1. BaV2O6 (barium metavanadate) (C222, orthorhombic): r²SCAN average Ba Bader charge 1.69 e, average V Bader charge 2.26 e, average O Bader charge -1.04 e
2. Ac2NiRhO6 (actinium nickel rhodium oxide) (P2_1/c, monoclinic): r2SCAN+U shifted to the HSE06 gap refractive index in the long-wavelength limit 2.56, high-frequency dielectric constant 6.58, refractive index at a wavelength of 589 nm 2.64, long-wavelength refractive-index anisotropy 0.129, 589 nm birefringence 1.720, direct absorption edge (α = 1 μm⁻¹) 1.69 eV